First-principles data

- YMn₂B₆ (Immm): r²SCAN optical reflectivity at a wavelength of 589 nm 51.76 %, real part of the complex refractive index at 589 nm 2.982, extinction coefficient κ (λ = 589 nm) 2.978, real part of the complex refractive index at 193 nm 2.061, extinction coefficient κ (λ = 193 nm) 1.949
- ordered CuGeS₀.₅Se₁.₅ (I4/mmm), at 4 gigapascals: GGA-PBEsol optical reflectivity at a wavelength of 589 nm 57.91 %, real part of the complex refractive index at 589 nm 3.172, extinction coefficient κ (λ = 589 nm) 3.569, real part of the complex refractive index at 193 nm 1.275, extinction coefficient κ (λ = 193 nm) 1.928
- Sc₅IrIn₄ (P4/mmm), -1% biaxial strain parallel to (001): r²SCAN optical reflectivity at a wavelength of 589 nm 50.19 %, real part of the complex refractive index at 589 nm 3.204, extinction coefficient κ (λ = 589 nm) 2.838, real part of the complex refractive index at 193 nm 0.830, extinction coefficient κ (λ = 193 nm) 2.445
- GaB₃NP₃ (Pm): BEEF-vdW optical reflectivity at a wavelength of 589 nm 28.05 %, real part of the complex refractive index at 589 nm 3.245, extinction coefficient κ (λ = 589 nm) 0.143, real part of the complex refractive index at 193 nm 2.525, extinction coefficient κ (λ = 193 nm) 3.153
- CaCdCu₄O₆ (Pmm2): r²SCAN optical reflectivity at a wavelength of 589 nm 18.11 %, real part of the complex refractive index at 589 nm 1.918, extinction coefficient κ (λ = 589 nm) 0.924, real part of the complex refractive index at 193 nm 1.797, extinction coefficient κ (λ = 193 nm) 0.932
- SrTa2O6 (P4/mmm), +2% biaxial strain in the (001) plane: HSE06+BSE optical reflectivity at a wavelength of 589 nm 16.05 %, real part of the complex refractive index at 589 nm 2.337
- TiSn₃SSe₇ (Pm), (001) biaxial strain, ε∥ = -2.4%, ε⊥ = 0: r2SCAN+D3(BJ) optical reflectivity at a wavelength of 589 nm 30.34 %, real part of the complex refractive index at 589 nm 3.187, extinction coefficient κ (λ = 589 nm) 0.877, real part of the complex refractive index at 193 nm 1.995, extinction coefficient κ (λ = 193 nm) 2.374
- Cu₂SiP₂ (I-42d): r²SCAN optical reflectivity at a wavelength of 589 nm 44.10 %, real part of the complex refractive index at 589 nm 4.864, extinction coefficient κ (λ = 589 nm) 0.646, real part of the complex refractive index at 193 nm 1.942, extinction coefficient κ (λ = 193 nm) 2.446
- Ti₄AlSn (P-6m2): r²SCAN optical reflectivity at a wavelength of 589 nm 53.78 %, real part of the complex refractive index at 589 nm 3.414, extinction coefficient κ (λ = 589 nm) 3.172, real part of the complex refractive index at 193 nm 2.128, extinction coefficient κ (λ = 193 nm) 2.207
- MoCo₄Cu (I422): DFT-LDA optical reflectivity at a wavelength of 589 nm 59.44 %, real part of the complex refractive index at 589 nm 3.741, extinction coefficient κ (λ = 589 nm) 3.796, real part of the complex refractive index at 193 nm 1.187, extinction coefficient κ (λ = 193 nm) 2.149
- MnNiZn₄Cd₂ (P4/mmm): r²SCAN optical reflectivity at a wavelength of 589 nm 62.08 %, real part of the complex refractive index at 589 nm 3.152, extinction coefficient κ (λ = 589 nm) 4.001, real part of the complex refractive index at 193 nm 0.769, extinction coefficient κ (λ = 193 nm) 2.099
- In2AlSb2As (P3m1): GGA-PBEsol optical reflectivity at a wavelength of 589 nm 42.19 %, real part of the complex refractive index at 589 nm 4.018, extinction coefficient κ (λ = 589 nm) 1.618, real part of the complex refractive index at 193 nm 0.752, extinction coefficient κ (λ = 193 nm) 2.117
- VPtS₃Se (Pm): r2SCAN+rVV10 (remark: doubtful: the cells may differ in a second way, such as a distortion that only some of them made, so their differences needn't come from the stated change) optical reflectivity at a wavelength of 589 nm 41.64 %, real part of the complex refractive index at 589 nm 3.891, extinction coefficient κ (λ = 589 nm) 1.658
- Al3AuO6 (P-1), at 2 GPa: r²SCAN optical reflectivity at a wavelength of 589 nm 16.47 %, real part of the complex refractive index at 589 nm 2.365, extinction coefficient κ (λ = 589 nm) 0.053, real part of the complex refractive index at 193 nm 1.562, extinction coefficient κ (λ = 193 nm) 0.952
- TaTi₃C₂Ge₂ (Pmm2), -0.8% strain applied along the [001] axis: GGA-PBEsol optical reflectivity at a wavelength of 589 nm 49.69 %, real part of the complex refractive index at 589 nm 3.806, extinction coefficient κ (λ = 589 nm) 2.676, real part of the complex refractive index at 193 nm 1.596, extinction coefficient κ (λ = 193 nm) 2.546
- CoPdSi (P4/nmm): AM05 optical reflectivity at a wavelength of 589 nm 48.22 %, real part of the complex refractive index at 589 nm 3.965, extinction coefficient κ (λ = 589 nm) 2.445, real part of the complex refractive index at 193 nm 1.730, extinction coefficient κ (λ = 193 nm) 1.899